At the r²SCAN level, HoNaP<sub>4</sub>O<sub>12</sub> (P2<sub>1</sub>/c) shows a V/N of 12.5 Å^3/atom.